Computed values

At the HSE06@PBE level, a (100)-oriented surface of Na<sub>2</sub>HgO<sub>2</sub> (space group No. 139) (d<sub>slab</sub> = 6.9 Å) shows a valence band maximum below the vacuum level of 4.53 eV.
According to HSE06@PBE, a (100)-oriented surface of t-hafnia (d<sub>slab</sub> = 7.2 Å) has a valence band maximum below the vacuum level of 7.13 eV.
At the HSE06@PBE level, a sheet of SnPtS2Se2 (space group P2/m) (1 layer) shows a valence band maximum below the vacuum level of 5.96 eV.
According to PBEsol, a (11-20)-oriented surface of ordered Cd<sub>0.5</sub>Hg<sub>0.5</sub>Te (space group No. 156) (d<sub>slab</sub> = 6.9 Å) has a valence band maximum below the vacuum level of 5.31 eV.
At the PBE level, a (11-20)-oriented surface of MnCdPI (space group No. 156) (d<sub>slab</sub> = 3.9 Å) shows a valence band maximum below the vacuum level of 4.51 eV.
According to PBE, a (10-10)-oriented surface of wurtzite gallium nitride (d<sub>slab</sub> = 5.5 Å) has a valence band maximum below the vacuum level of 5.74 eV. In experiments on GaN (P63mc), the ionisation energy is 7.5 eV (p-type; sum of electron affinity and band gap).
At the r²SCAN+rVV10 level, a 2D form of WSeTe (space group No. 186) (2-layer slab) (remark: doubtful) shows a valence band maximum below the vacuum level of 4.11 eV.
At the PBEsol level, a (100)-oriented surface of GeSiN<sub>2</sub>O (space group No. 4) (d<sub>slab</sub> = 19.2 Å) shows a valence band maximum below the vacuum level of 6.82 eV.